Simulation summary

amorphous Al₀.₆₁Si₀.₂₂Ge₀.₁₇O₁.₆₉₅; r2SCAN+rVV10 (remark: a learned potential made the glass); density 3.113 g/cm3; Young's modulus E 109 GPa; average coordination number of the cations 4.35; bond length (mean) 1.762 Å; formation energy per atom (E_form) -2.84 eV/atom
amorphous As39Ge21S40; HSE06 (remark: a learned potential made the glass); theoretical band gap excluding tail states 2.19 eV
amorphous Al₀.₆₈Ta₀.₂₇Hf₀.₀₅O₁.₇₉₅; r2SCAN with HSE06's shift (remark: a learned potential made the glass); theoretical E_Tauc 5.11 eV; refractive index at 633 nm 1.830
amorphous Co80B14Ta6; r²SCAN (remark: a learned potential made the glass); density 9.388 g/cm3; average number of nearest neighbors per atom 12.2; bond length (mean) 2.461 Å; formation energy per atom (E_form) 0.0431 eV/atom
amorphous SiBOxNy (Si:B = 63:37, O:N = 73:27); r2SCAN with HSE06's shift (remark: a learned potential made the glass); theoretical E_Tauc 6.21 eV; refractive index at 633 nm 1.583
amorphous Ge₂₅Se₄₈Te₂₇; r2SCAN with HSE06's shift (remark: a learned potential made the glass; this method failed a lab check: Tauc gap, between like materials); theoretical E_Tauc 1.22 eV
amorphous Ge36In9Se55; r²SCAN (remark: a learned potential made the glass); total dielectric constant (electronic + ionic) 19.7
amorphous Al40.5Si33.5Y26 oxide; a learned potential; density 3.345 g/cm3; atomic number density ρ0 76.62 atoms/nm³; average coordination number of the cations 4.79
amorphous Al₀.₃₅La₀.₃₅Ta₀.₃O₁.₈; HSE06 (remark: a learned potential made the glass); theoretical band gap including tail states 5.25 eV
amorphous SiOxNy (O:N = 32:68); r2SCAN+rVV10 (remark: a learned potential made the glass); density 2.833 g/cm3; Young's modulus E 195 GPa; average coordination number of the cations 3.99; bond length (mean) 1.714 Å; formation energy per atom (E_form) -1.57 eV/atom
amorphous Sb29Ge11Se60; r2SCAN with HSE06's shift (remark: a learned potential made the glass; this method failed a lab check: Tauc gap, between like materials); theoretical E_Tauc 1.34 eV
amorphous B₆₅N₃₅ (2.676 g/cc); r2SCAN+rVV10 (remark: a learned potential made the glass); Young's modulus E 378 GPa; average number of nearest neighbors per atom 4.05; bond length (mean) 1.616 Å; formation energy per atom (E_form) -0.525 eV/atom; hydrostatic pressure 1.9 GPa